SrMg2Ti2O7 (Imm2, No. 44), at 4 GPa / HSE / atomic volume: 10.8 Å³/atom
BaGa3In (I4mm, No. 107) / MS2 / density of states N(E) averaged over approximately EF ± 0.2 eV: 0.317 states/eV per atom
MgDyAlPb2 (P3m1) / LDA (VWN) / density of states N(E) averaged over approximately EF ± 0.2 eV: 3.648 states/eV per atom / spin polarization ratio near the Fermi energy: -95.64 % / highest spin moment of any atom: 4.610 μ_B
body-centered tetragonal indium, +1% uniaxial strain along [001] / r²SCAN / unit cell dimension a: 3.277 Å / unit-cell edge length c: 4.887 Å / density ρ: 7.265 g cm⁻³ / average nearest-neighbour interatomic distance: 3.277 Å / distance from indium to the closest atom in its first coordination shell: 3.277 Å / longest In bond length in the first coordination shell: 3.368 Å; vs experiment: unstrained In (face-centred tetragonal, I4/mmm): density = 7.31 g/cm³ (293 K); unstrained In (tetragonal, I4/mmm): a = 3.252, c = 4.946 Å (299 K)